DFT results

Crystal, Symmetry, Functional, Result
CsNa2As, "Fm-3m, cubic", DFT-PBEsol, wavenumber of the lowest-lying optical phonon at the Brillouin zone centre (negative if imaginary) 61.51 cm^-1; birefringence Δn (n_e − n_o) 0.000
Sr2Cu, "I4/mmm, tetragonal", DFT-PBEsol, wavenumber of the lowest-lying optical phonon at the Brillouin zone centre (negative if imaginary) 63.33 cm^-1; basal-plane resistivity due to electron-phonon scattering at 300 K 26.59 μΩ·cm; c-axis electron-phonon resistivity at 300 K 23.07 μΩ·cm; λ_e-ph 0.351; mean free path of electrons at 300 K 6.976 nm